{"formula": "YAl3N4", "sg": "Cm", "case": "Co on Al's site, an ordered alloy, on the 2a site with 4 N neighbours at a mean 1.96 Å, in the growth that favours it most, with chemical potentials relative to the elements of 0 eV for Co and -2.23 eV for Al", "xc": "r2SCAN with HSE06 band edges", "remark": "the host itself is unstable; the chemical potentials are unsure; not checked against measurements", "formation energy (charge +2, Fermi level at VBM) [eV]": 0.23, "formation energy (charge +1, Fermi level at VBM) [eV]": 0.82, "formation energy (charge 0, Fermi level at VBM) [eV]": 1.73, "formation energy (charge -1, Fermi level at VBM) [eV]": 3.52, "formation energy (charge -2, Fermi level at VBM) [eV]": 7.08, "formation energy for EF in the middle of the band gap [eV]": 1.66}
{"formula": "ordered Ge0.25Si0.75", "sg": "P-4m2", "case": "interstitial Ru, alloy with ordered site occupancies, growth conditions best suited to forming the defect, μ_Ru − μ_Ru(elemental) = -1.7 eV", "xc": "r2SCAN with HSE06 band edges", "remark": "a lower state may be missing; the defect may not keep this charge in a larger cell; not checked against measurements", "formation energy (charge +2, Fermi level at VBM) [eV]": 3.38}
{"formula": "cuprite Cu2O", "case": "interstitial Na, under the most favourable growth conditions for the dopant, Δμ_Na = -1.89 eV relative to the elemental phase", "xc": "r2SCAN with HSE06 band edges", "remark": "a lower state may be missing; not checked against measurements", "formation energy (charge +1, Fermi level at VBM) [eV]": 1.16, "formation energy (charge 0, Fermi level at VBM) [eV]": 2.63, "formation energy for EF in the middle of the band gap [eV]": 2.18}
{"formula": "ZnInGaO4", "sg": "R3m", "case": "interstitial Mg, under the most favourable growth conditions for the dopant, Δμ_Mg = -2.87 eV relative to the elemental phase", "xc": "r2SCAN with HSE06 band edges", "remark": "a lower state may be missing; not checked against measurements", "formation energy (charge +2, Fermi level at VBM) [eV]": -3.13, "formation energy for EF in the middle of the band gap [eV]": -0.10}
{"formula": "HfZrO4", "sg": "P-1", "case": "B on Hf's site, an ordered alloy, with chemical potentials relative to the elements of 0 eV for B and 0 eV for Hf", "xc": "r2SCAN with HSE06 band edges + a polaron self-interaction correction", "remark": "not checked against measurements", "formation energy (charge 0, Fermi level at VBM) [eV]": 7.28}
{"formula": "cubic SrTiO3", "sg": "Pm-3m", "case": "La at the Sr position, under the most favourable growth conditions for the dopant, Δμ_La = -3.52 eV and Δμ_Sr = -2.71 eV relative to the elemental phases", "xc": "r2SCAN with HSE06 band edges", "remark": "not checked against measurements", "formation energy (charge +1, Fermi level at VBM) [eV]": -3.39, "formation energy for EF in the middle of the band gap [eV]": -1.72}
{"formula": "ordered In0.125Al0.875N", "sg": "Cm", "case": "interstitial Ar, alloy with ordered site occupancies, growth conditions best suited to forming the defect, μ_Ar − μ_Ar(elemental) = 0 eV", "xc": "r2SCAN with HSE06 band edges", "remark": "a lower state may be missing; not converged with the cell's size; not checked against measurements", "formation energy (charge -1, Fermi level at VBM) [eV]": 14.45}
{"formula": "h-BN", "sg": "P63/mmc", "case": "Pt at the B position, atoms exchanged with reservoirs of the pure elements", "xc": "HSE06 hybrid DFT", "remark": "a hybrid suits this metal reservoir poorly; not checked against measurements", "formation energy (charge -3, Fermi level at VBM) [eV]": 21.64}
{"formula": "B-Ta2O5", "sg": "C2/c", "case": "F at the O position, 8f site coordinated to 2 Ta atoms, average bond length 1.92 Å, growth conditions giving the lowest formation energy, with F and O chemical potentials of -4.48 and -4.29 eV referenced to the elemental phases", "xc": "r2SCAN with HSE06 band edges + a polaron self-interaction correction", "remark": "not checked against measurements", "formation energy (charge 0, Fermi level at VBM) [eV]": 0.56}
{"formula": "3C-SiC", "case": "Te at the C position, under the most favourable growth conditions for the dopant, Δμ_Te = -0.21 eV and Δμ_C = -0.59 eV relative to the elemental phases", "xc": "r2SCAN with HSE06 band edges", "remark": "not converged with the cell's size; not checked against measurements", "formation energy (charge +1, Fermi level at VBM) [eV]": 5.26}
{"formula": "tetragonal BaTiO3", "sg": "P4mm", "case": "Sb on Ba's site, in the growth that favours it most, with chemical potentials relative to the elements of 0 eV for Sb and -4.52 eV for Ba", "xc": "r2SCAN with HSE06 band edges", "remark": "the perfect host is probably unstable at 0 K; not checked against measurements", "formation energy (charge +3, Fermi level at VBM) [eV]": -3.58, "formation energy (charge +1, Fermi level at VBM) [eV]": -2.24, "formation energy for EF in the middle of the band gap [eV]": -0.58}
{"formula": "ferroelectric orthorhombic ZrO2", "case": "interstitial N, under the most favourable growth conditions for the dopant, Δμ_N = -1.03 eV relative to the elemental phase", "xc": "r2SCAN with HSE06 band edges", "remark": "a lower state may be missing; not checked against measurements", "formation energy (charge -3, Fermi level at VBM) [eV]": 15.11, "formation energy for EF in the middle of the band gap [eV]": 5.47}
{"formula": "CuAu-ordered Ga0.5Al0.5As", "case": "Ba at the Ga position, atomically ordered alloy, growth limit most favourable to defect formation, barium and gallium chemical potentials of -2.64 and -0.75 eV, respectively, measured from the elements", "xc": "r2SCAN with HSE06 band edges", "remark": "not converged with the cell's size; not checked against measurements", "formation energy (charge 0, Fermi level at VBM) [eV]": 3.44, "formation energy (charge -1, Fermi level at VBM) [eV]": 4.16, "formation energy for EF in the middle of the band gap [eV]": 3.24}
{"formula": "gamma-InSe", "case": "interstitial Al, under the most favourable growth conditions for the dopant, Δμ_Al = -0.72 eV relative to the elemental phase", "xc": "r2SCAN+rVV10 with HSE06 band edges + a hydrogenic model with r2SCAN's band mass", "remark": "a lower state may be missing; not checked against measurements", "formation energy (charge 0, Fermi level at VBM) [eV]": 1.87}
{"formula": "zinc-blende GeSi", "sg": "F-43m", "case": "interstitial Pt, in the growth that favours it most, with chemical potentials relative to the elements of -1.38 eV for Pt", "xc": "r2SCAN with HSE06 band edges", "remark": "a lower state may be missing; the defect may not keep this charge in a larger cell; not checked against measurements", "formation energy (charge +2, Fermi level at VBM) [eV]": 3.00, "formation energy (charge +1, Fermi level at VBM) [eV]": 2.90, "formation energy (charge -1, Fermi level at VBM) [eV]": 4.26, "formation energy (charge -2, Fermi level at VBM) [eV]": 5.91}
{"formula": "2H-MoS2", "case": "Sn at the S position, under the most favourable growth conditions for the dopant, Δμ_Sn = 0 eV and Δμ_S = -1.49 eV relative to the elemental phases", "xc": "r2SCAN+rVV10 with HSE06 band edges", "remark": "not converged with the cell's size; not checked against measurements", "formation energy (charge +1, Fermi level at VBM) [eV]": 1.53, "formation energy (charge 0, Fermi level at VBM) [eV]": 1.68, "formation energy (charge -1, Fermi level at VBM) [eV]": 2.37, "formation energy (charge -2, Fermi level at VBM) [eV]": 3.43, "formation energy for EF in the middle of the band gap [eV]": 1.63}
{"formula": "2H-WSe2", "sg": "P63/mmc", "case": "Pt on W's site, in the growth that favours it most, with chemical potentials relative to the elements of -1.33 eV for Pt and -1.83 eV for W", "xc": "r2SCAN+rVV10 with HSE06 band edges", "remark": "not checked against measurements", "formation energy (charge +2, Fermi level at VBM) [eV]": 3.35, "formation energy (charge 0, Fermi level at VBM) [eV]": 3.09, "formation energy (charge -1, Fermi level at VBM) [eV]": 3.88, "formation energy (charge -2, Fermi level at VBM) [eV]": 5.24, "formation energy for EF in the middle of the band gap [eV]": 3.09}
{"formula": "ordered In0.75Al0.25As", "sg": "P-43m", "case": "Ni at the Al position, atomically ordered alloy, growth limit most favourable to defect formation, nickel and aluminum chemical potentials of -0.38 and -0.96 eV, respectively, measured from the elements", "xc": "r2SCAN+rVV10 with HSE06 band edges", "remark": "not checked against measurements", "formation energy (charge 0, Fermi level at VBM) [eV]": 1.64, "formation energy (charge -1, Fermi level at VBM) [eV]": 2.20, "formation energy (charge -2, Fermi level at VBM) [eV]": 3.50, "formation energy for EF in the middle of the band gap [eV]": 1.64}
{"formula": "2H-MoSe2", "case": "Ti at the Mo position, atoms exchanged with reservoirs of the pure elements", "xc": "HSE06 hybrid DFT", "remark": "a lower state may be missing; a hybrid suits this metal reservoir poorly; not checked against measurements", "formation energy (charge 0, Fermi level at VBM) [eV]": -0.48}
{"formula": "zinc-blende GaP", "sg": "F-43m", "case": "interstitial Na, in the growth that favours it most, with chemical potentials relative to the elements of -0.46 eV for Na", "xc": "r2SCAN with HSE06 band edges", "remark": "a lower state may be missing; not checked against measurements", "formation energy (charge +1, Fermi level at VBM) [eV]": 0.62, "formation energy for EF in the middle of the band gap [eV]": 1.75}
{"formula": "anosovite-type Ta3N5", "case": "Cl at the N position, 8f site, CN = 3 (Ta), mean bond length 2.01 Å, elemental-referenced Δμ_Cl = -1.58 eV and Δμ_N = -1.02 eV", "xc": "r2SCAN with HSE06 band edges + a hydrogenic model with r2SCAN's band mass", "remark": "not converged with the cell's size; not checked against measurements", "formation energy (charge +1, Fermi level at VBM) [eV]": 0.18, "formation energy (charge 0, Fermi level at VBM) [eV]": 2.44}
{"formula": "alpha-Si3N4", "sg": "P31c", "case": "interstitial P, atoms exchanged with reservoirs of the pure elements", "xc": "HSE06 hybrid DFT", "remark": "a lower state may be missing; not checked against measurements", "formation energy (charge -1, Fermi level at VBM) [eV]": 8.65, "formation energy (charge -3, Fermi level at VBM) [eV]": 18.35}
{"formula": "wurtzite ZnO", "sg": "P63mc", "case": "Pt at the Zn position, under the most favourable growth conditions for the dopant, Δμ_Pt = 0 eV and Δμ_Zn = -2.18 eV relative to the elemental phases", "xc": "r2SCAN with HSE06 band edges", "remark": "an unsure finite-size correction; not checked against measurements", "formation energy (charge +3, Fermi level at VBM) [eV]": 0.28}
{"formula": "wurtzite CdSe", "sg": "P63mc", "case": "interstitial F, in the growth that favours it most, with chemical potentials relative to the elements of -3.08 eV for F", "xc": "r2SCAN+rVV10 with HSE06 band edges", "remark": "a lower state may be missing; not checked against measurements", "formation energy (charge +1, Fermi level at VBM) [eV]": 1.46, "formation energy (charge -1, Fermi level at VBM) [eV]": 1.65, "formation energy for EF in the middle of the band gap [eV]": 0.86}
{"formula": "corundum-type Ga2O3", "case": "Mg at the Ga position, under the most favourable growth conditions for the dopant, Δμ_Mg = -5.3 eV and Δμ_Ga = -3.53 eV relative to the elemental phases", "xc": "r2SCAN with HSE06 band edges + a polaron self-interaction correction", "remark": "not checked against measurements", "formation energy (charge 0, Fermi level at VBM) [eV]": 2.32}
{"formula": "HfO2", "sg": "Pca21", "case": "Ta on Hf's site, in the growth that favours it most, with chemical potentials relative to the elements of -0.09 eV for Ta and -2.76 eV for Hf", "xc": "r2SCAN with HSE06 band edges", "remark": "not checked against measurements", "formation energy (charge +1, Fermi level at VBM) [eV]": -3.80, "formation energy (charge 0, Fermi level at VBM) [eV]": 0.81, "formation energy (charge -1, Fermi level at VBM) [eV]": 5.75, "formation energy (charge -2, Fermi level at VBM) [eV]": 11.03, "formation energy (charge -3, Fermi level at VBM) [eV]": 16.18, "formation energy (charge -4, Fermi level at VBM) [eV]": 21.70}
{"formula": "MgO", "sg": "Fm-3m", "case": "Cu on Mg's site, in the growth that favours it most, with chemical potentials relative to the elements of -0.47 eV for Cu and -4.85 eV for Mg", "xc": "r2SCAN with HSE06 band edges", "remark": "not converged with the cell's size; not checked against measurements", "formation energy (charge +2, Fermi level at VBM) [eV]": -1.42}
{"formula": "hexagonal GeO2", "case": "interstitial B, under the most favourable growth conditions for the dopant, Δμ_B = -2.39 eV relative to the elemental phase", "xc": "r2SCAN with HSE06 band edges", "remark": "a lower state may be missing; an unsure finite-size correction; not checked against measurements", "formation energy (charge +3, Fermi level at VBM) [eV]": -5.85}
{"formula": "hafnon (HfSiO4)", "case": "interstitial W, under the most favourable growth conditions for the dopant, Δμ_W = 0 eV relative to the elemental phase", "xc": "r2SCAN with HSE06 band edges", "remark": "a lower state may be missing; not checked against measurements", "formation energy (charge +2, Fermi level at VBM) [eV]": 0.20, "formation energy (charge +1, Fermi level at VBM) [eV]": 4.50, "formation energy (charge 0, Fermi level at VBM) [eV]": 9.63, "formation energy (charge -1, Fermi level at VBM) [eV]": 14.88, "formation energy (charge -2, Fermi level at VBM) [eV]": 20.32, "formation energy (charge -3, Fermi level at VBM) [eV]": 26.58}
{"formula": "c-BAs", "case": "interstitial P, under the most favourable growth conditions for the dopant, Δμ_P = -0.82 eV relative to the elemental phase", "xc": "r2SCAN with HSE06 band edges", "remark": "a lower state may be missing; not checked against measurements", "formation energy (charge +1, Fermi level at VBM) [eV]": 7.18, "formation energy (charge 0, Fermi level at VBM) [eV]": 7.81}
{"formula": "sinoite (Si2ON2)", "case": "vanadium at the Si position, under the most favourable growth conditions for the dopant, Δμ_V = -1.68 eV and Δμ_Si = -1.69 eV relative to the elemental phases", "xc": "r2SCAN with HSE06 band edges", "remark": "the defect may not keep this charge in a larger cell; an unsure finite-size correction; not checked against measurements", "formation energy (charge -3, Fermi level at VBM) [eV]": 18.83}
{"formula": "cubic AlP", "case": "As at the Al position, under the most favourable growth conditions for the dopant, Δμ_As = 0 eV and Δμ_Al = -1.49 eV relative to the elemental phases", "xc": "r2SCAN with HSE06 band edges", "remark": "not checked against measurements", "formation energy (charge +2, Fermi level at VBM) [eV]": -0.66, "formation energy (charge +1, Fermi level at VBM) [eV]": 0.22, "formation energy (charge 0, Fermi level at VBM) [eV]": 1.64, "formation energy (charge -1, Fermi level at VBM) [eV]": 4.18, "formation energy (charge -2, Fermi level at VBM) [eV]": 6.97, "formation energy for EF in the middle of the band gap [eV]": 1.36}